DFT (r2SCAN) predicts that SrMgPdSn2 (I-4m2) has an interband ε2 averaged over 800–2500 nm of 19.

DFT (r2SCAN) gives YNb2Ru5B2 (Cmmm) an interband ε2 averaged over 800–2500 nm of 21.